Calculated properties

compound	symmetry	system	functional	remark	E$_{surf}$ [J/m^2]
YZnGa$_3$	I4mm	(100) facet, 10.4 Å thick layer	HSE06	doubtful: it includes the strain energy of another functional's geometry	0.75
IrPdSi$_2$	Pmc2$_1$	(010) facet, 12.1 Å thick layer	HSE06	doubtful: it includes the strain energy of another functional's geometry	1.95
Fe$_7$Pt$_6$	R-3m	(10-11) facet, 8.1 Å thick layer	r²SCAN	doubtful: it includes the strain energy of another functional's geometry	1.89
SrGeSe$_3$	C2/m	(001) facet, 9.4 Å thick layer	PET-MAD-S 1.6 (machine-learned potential)	-	0.20
Mg$_4$ZrAg$_5$	P4/mmm	(110) facet, 9.0 Å thick layer	LDA	doubtful: it includes the strain energy of another functional's geometry	1.19
ZrIn2Ga	I4/mmm	(100) surface, 4.1 Å film	HSE06	doubtful: it includes the strain energy of another functional's geometry	1.33
FrCuO	Cmcm	(100) facet, 12.2 Å thick layer	PBEsol	-	0.20
heazlewoodite-type trinickel diselenide	-	(10-10) facet, 5.1 Å thick layer	r²SCAN+rVV10	-	1.16